Computed values

formula  space group  case  method  remark  result
SnSi4Ge11  Pm  +2% biaxial strain in the (010) plane  DFT (PBE)  -  energy difference ΔE with respect to the unstrained lattice 8.459 meV atom⁻¹; average in-plane stress (tensile positive) 2.710 GPa
HgMg3SeTe3  R3m  -  revTPSS  doubtful: it includes the strain energy of another functional's geometry  formation enthalpy -0.76 eV/atom